Crystal  System  Functional  Remark  Net spin on all the Hf atoms [electrons]  Net spin on all the Mg atoms [electrons]  Net spin on all the O atoms [electrons]
m-hafnia  vacancy–Mg defect pair (V_O–Mg_Hf), charge +1, spin 1/2, on the O site with 3 Hf at a mean 2.08 Å, about C1 symmetry  r²SCAN on HSE06 geometries  this charge is never the stable one  -0.03  0.00  1.03